Simulation summary

r2SCAN meta-GGA run on Zn2Pd2Ca in I4/mmm, tetragonal finished: ρ_ab (phonon-limited, 300 K) = 8.778 μΩ-cm, phonon contribution to the c-axis resistivity at 300 K = 18.46 μΩ-cm, λ_e-ph = 0.263, 300 K electron mean free path = 14.88 nm
r2SCAN meta-GGA run on Al3AgRu4Ti2 in P4mm, tetragonal finished: ρ_ab (phonon-limited, 300 K) = 14.44 μΩ-cm, phonon contribution to the c-axis resistivity at 300 K = 79.63 μΩ-cm, λ_e-ph = 0.300, 300 K electron mean free path = 10.92 nm